Formula & Symmetry & Case & Theory & Remark & Result \\
\hline
amorphous Al$_{2}$O$_{3}$ on ($\bar{2}$01) β-Ga$_{2}$O$_{3}$ & - & Al atom (bonded to 6 O at 1.91 to 2.14 Å; 3.5 Å from the defect's centre; 4.6 Å into the amorphous Al2O3 from the other interface) at interstitial H (charge +1; 4.5 Å into the amorphous Al2O3 from the interface) in a stack & r2SCAN ΔSCF on HSE06 geometries & atoms' shifts narrowly missed their lab check; one small model of the interface; the glass has partly ordered; includes a wider rearrangement of the stack; the frozen core made Al's shifts 12% off in test molecules & Al 2p CLS vs. the same atom with the defect absent 0.65 eV \\
otherwise clean 1 ML Ge/Si(001)-(2×1) & - & reaction SiHCl2* → SiCl2* + H* (decomposition of an adsorbed fragment; the group's H moves to a surface Ge atom that is two bonds from its site) at the two atoms of one dimer (Ge-SiHCl2 and Ge-H), A = 2.36 nm² per surface cell & HSE06-D3(BJ)//r2SCAN+rVV10 & r2SCAN+rVV10 missed its lab check on barriers; a bare dimer is flat rather than buckled in some state; a lower path may exist; a spin crossing wasn't calculated; its electronic state is in doubt; the reference surface relaxed to a lower form & ΔE‡ 1.33 eV; activation energy of the reverse reaction 0.49 eV \\
otherwise H-covered Si(111) & - & band of the rock of SiH3 bonded to Si (mixed with the motion of the slab's own bonds; 4 modes per cell) at the reacting site after the step Si2H6(g) → SiH3* + SiH3* (at two neighbouring top atoms (bare Si and bare Si)), 1.2 nm² cell & GGA-PBEsol & not checked against measurements; the product may have lower forms & integrated IR absorption intensity per cell, polarised along the surface normal 0.0 km/mol \\
clean GaN(11-20) & - & reaction PH3(g) → PH2* + H* (dissociative adsorption; PH2 goes to the Ga atom and H to the N atom) at two bonded surface atoms (bare Ga and bare N), 1.14 nm² cell & r2SCAN+rVV10 & not checked against measurements & ΔE$_{ads}$ of the pre-reaction complex (negative when bound) -1.03 eV; reaction energy ΔE$_{r}$ with respect to the isolated reactants -1.65 eV \\
non-crystalline In–Ga–Zn oxide with [In]:[Ga]:[Zn] = 2:1:3 & - & O atom (bonded to 3 In and 1 Zn; 2.87 Å from the defect) at an O vacancy (charge 0; the missing O was bonded to 3 In and 1 Zn; nearest metals In at 1.7 Å, Zn at 1.9 Å, In at 2.5 Å, In at 2.6 Å and In at 3.2 Å) & r²SCAN & such values missed their lab check; a learned potential made the glass; includes a lasting rearrangement of the glass; the sign means little, as η is near 1 & electric quadrupole coupling constant C_Q of the O-17 nucleus -2.41 MHz; electric field gradient asymmetry parameter 0.95 \\
gaseous As(OMe)2 & - & name: dimethoxoarsenic & binary-encounter-Bethe (BEB) theory on G0W0 levels//ωB97X-D3(BJ) & not checked against measurements & Maxwellian electron-impact ionization rate coefficient at T$_{e}$ = 2 eV 4.3e-16 m³/s; Maxwellian electron-impact ionization rate coefficient at T$_{e}$ = 3 eV 3e-15 m³/s; Maxwellian electron-impact ionization rate coefficient at T$_{e}$ = 5 eV 1.8e-14 m³/s; Maxwellian electron-impact ionization rate coefficient at T$_{e}$ = 10 eV 9.1e-14 m³/s \\
non-crystalline In–Ga–Zn oxide with [In]:[Ga]:[Zn] = 1:2:1 & - & O atom (neighbours Ga at 1.81 Å (which has 4 O), Zn at 1.87 Å (3 O), In at 2.08 Å (5 O); 2.71 Å from the defect) at an O vacancy (charge 0; the missing O was bonded to 1 In, 1 Ga and 1 Zn; nearest metals Ga at 1.7 Å, In at 1.8 Å, Zn at 1.9 Å, Ga at 3.7 Å and In at 4.0 Å), 1 eV broadening, energies calibrated against the measured ZnO peak & LAK with a full core hole on r2SCAN geometries & such values missed their lab check; a learned potential made the glass & rising-edge energy at 0.25 Mb in the O K-edge absorption spectrum 531.99 eV; O K-edge absorption centroid position in the 528–548 eV window 538.80 eV; O K-edge XAS peak position (1st of 4 peaks) 533.4 eV; energy of the 2nd of 4 peaks in the O K-edge XANES 536.3 eV; O K-edge XANES peak position (peak 3 of 4) 539.0 eV; 4th peak energy in O K-XANES (of 4 peaks) 543.9 eV \\
a-InZnO (In:Zn = 2:1) & - & O atom (neighbours Zn at 1.94 Å (which has 4 O), In at 2.11 Å (6 O), In at 2.15 Å (5 O)), undefected host, quenched structure no. 3, broadening width 1 eV, energies corrected to reproduce the experimental peak in ZnO & r2SCAN with a full core hole & such values missed their lab check; a learned potential made the glass & rising-edge energy at 0.25 Mb in the O K-edge absorption spectrum 531.07 eV; O K-edge absorption centroid position in the 528–548 eV window 538.20 eV; O K-edge XAS peak position (1st of 2 peaks) 533.4 eV; energy of the 2nd of 2 peaks in the O K-edge XANES 537.9 eV \\
4H-SiC & - & Mg–P defect pair (Mg$_\text{Si}$–P$_\text{C}$), 4H polytype, charge 0, spin 1/2, on the quasi-cubic site of C and the quasi-cubic site of Si, about Cs symmetry, nucleus: C with 3 Si at 1.81 to 1.82 Å and 1 Mg at 2.03 Å, 3.56 Å from the atom with the most spin, mean of 2 alike & HSE & - & A$_{iso}$(¹³C) 2.41 MHz; b(¹³C) (where A∥ = a + 2b) 3.24 MHz; Voronoi spin population of the atom 0.029 electrons; site-projected net spin of s character (PAW sphere) 0.001 electrons; atomic p spin population ρ$_{p}$ (PAW sphere) 0.017 electrons \\
rhombohedral LaAlO3 & R-3c & interstitial Au & HSE & a lower state may be missing; a charge may not be stable; this method missed its lab check on levels & ZPL position for electron capture by a center of charge +2 3.39 eV; Franck-Condon shift d$_{FC}$ for capture of an electron by a center of charge +2 1.48 eV; mean phonon energy ħω for electron capture at q = +2 71 meV; lower limit of the Huang-Rhys parameter for electron capture at q = +2 20.7; classical electron capture barrier for charge state +2 0.62 eV; photoluminescence peak energy for radiative recombination of a conduction-band electron with the defect in charge state +2 1.91 eV \\
GaAs(110) (clean surface) & - & N atom (in FN; bonded to F, and to As and Ga of the surface) of reacted NF3 (split into FN (on As and Ga) and 2 × F (on Ga)), θ = 0.74 nm⁻² & r2SCAN on r2SCAN+rVV10 geometries & other products may be lower; less sure, as electrons probably drifted into a level that the hole pulls down & Q$_{Bader}$ of N (final state, incl. core-hole charge) -0.60 e; Bader electrons gained by the adsorbate upon core-hole creation (overestimates the charge transfer) 0.83 \\
Ti$_{2}$AlN (titanium aluminum nitride) & P6$_{3}$/mmc & substitutional bismuth on the aluminum site & RPBE on r2SCAN geometries & not checked against measurements & solution energy of Bi relative to bulk Bi and bulk Al 1.06 eV \\